Computed values

Q: What does r²SCAN give for B5N4P (space group Imm2)?
A: The E_form is -0.83 eV/atom.

Q: What does mBEEF give for Hg6SeSTe4 (space group Cm)?
A: The E_form is -0.22 eV/atom.

Q: What does HSE06 give for NbCo2Te3 (space group P2_1/m) (remark: doubtful: it includes the strain energy of another functional's geometry)?
A: The E_form is -0.39 eV/atom.

Task: estimate the r2SCAN+rVV10 result for Sn2Ge3SeTe4 (space group R3m) (remark: doubtful: it includes the strain energy of another functional's geometry).
Answer: E_form -0.17 eV/atom

Task: estimate the SevenNet-l3i5 (machine-learned potential) result for Sr2P (space group Fd-3m).
Answer: E_form -0.91 eV/atom

Q: What does PET-OMat-S (machine-learned potential) give for FeCo4Ni8 (space group C2/m)?
A: The E_form is -0.01 eV/atom.

Task: estimate the PET-OMat-S (machine-learned potential) result for Hf3Rh2PdAl3 (space group P-62m).
Answer: E_form -0.82 eV/atom

Task: estimate the MACE-MPA-0 (machine-learned potential) result for Rb2PdP2 (space group Cmcm).
Answer: E_form -0.53 eV/atom

Task: estimate the LDA result for La2PdO2 (space group I4/mmm) (remark: doubtful: it includes the strain energy of another functional's geometry).
Answer: E_form -2.65 eV/atom

Task: estimate the HSE06 result for Cr4Ni (space group Fmmm) (remark: doubtful: it includes the strain energy of another functional's geometry).
Answer: E_form 0.94 eV/atom

Q: What does r2SCAN+rVV10 give for CuFeCoGe2 (space group Pmma)?
A: The E_form is 0.02 eV/atom.

Task: estimate the MACE-MPA-0 (machine-learned potential) result for Cs3RbOBr2 (space group Immm).
Answer: E_form -1.55 eV/atom

Task: estimate the HSE06 result for ZrCoGe (space group Pnma) (remark: doubtful: it includes the strain energy of another functional's geometry).
Answer: E_form -0.57 eV/atom

Q: What does HSE06 give for Cd5S2Se2Te (space group Cm)?
A: The E_form is -0.72 eV/atom.

Task: estimate the rVV10 result for MgPb2I6 (space group C2/m).
Answer: E_form -1.11 eV/atom

Q: What does vdW-DF2 give for In4GaAs2Sb3 (space group I-4m2) (remark: doubtful: it includes the strain energy of another functional's geometry)?
A: The E_form is -0.08 eV/atom.

Task: estimate the rev-vdW-DF2 result for a nanosheet of Ta5S8 (space group C2/m) (1L).
Answer: E_form -1.17 eV/atom

Task: estimate the PBEsol result for ZrTi6N7 (space group R-3m).
Answer: E_form -1.93 eV/atom

Q: What does r2SCAN+D3(BJ) give for a nanosheet of InSbSe (space group Pm) (1L)?
A: The E_form is -0.34 eV/atom.

Q: What does PBEsol give for orthorhombic perovskite calcium ruthenium trioxide (remark: doubtful)?
A: The E_form is -1.91 eV/atom.

Task: estimate the r2SCAN+SOC result for In4GaAs3Sb2 (space group Cm) (remark: doubtful: it includes the strain energy of another functional's geometry).
Answer: E_form -0.31 eV/atom

Task: estimate the HSE06 result for LiGaSi2O6 clinopyroxene (space group C2/c).
Answer: E_form -2.59 eV/atom

Task: estimate the r2SCAN+rVV10+SOC result for cubic cesium hafnium bromide.
Answer: E_form -2.13 eV/atom
In experiments on it, the formation enthalpy is -1793 kJ/mol (298 K).

Task: estimate the r2SCAN+rVV10 result for Ba2Zr3O8 (space group C2/m).
Answer: E_form -3.59 eV/atom

Q: What does r2SCAN+SOC give for Hf3Si2 (space group P4/mbm) (remark: doubtful: it includes the strain energy of another functional's geometry)?
A: The E_form is -0.84 eV/atom.

Q: What does HSE06 give for Pd2Pt3Te (space group C2/m)?
A: The E_form is -0.21 eV/atom.

Q: What does r²SCAN give for CdSn5Te2S4 (space group C2/m)?
A: The E_form is -0.35 eV/atom.

Task: estimate the r²SCAN result for La2GaN3 (space group C2/c).
Answer: E_form -1.27 eV/atom

Task: estimate the r²SCAN result for Pb6Se5S (space group P-62m).
Answer: E_form -0.62 eV/atom

Q: What does r²SCAN give for Fr4NaAg3S4 (space group C2/m)?
A: The E_form is -0.84 eV/atom.

Q: What does PBEsol give for Na3Ba3AsSb2 (space group P-62m)?
A: The E_form is -0.86 eV/atom.

Q: What does HSE06 give for Fe6PdNi5 (space group Cmmm) (remark: doubtful: it includes the strain energy of another functional's geometry)?
A: The E_form is -0.17 eV/atom.